First-principles data

HSE predicts that CoNi3Pt4 (space group P1) has a net magnetic moment μ of 0.8 μB per atom. GGA-PBEsol gives Co4NiCu2(11-20) (space group R3m) (3.7 Å thick film) a net magnetic moment μ of 1.1 μB per atom. HSE gives NdCo2P2 (space group I4/mmm) a net magnetic moment μ of 1.0 μB per atom. r²SCAN+rVV10 predicts that Nb5Cr4Fe (space group P4/mmm) has a net magnetic moment μ of 0.3 μB per atom.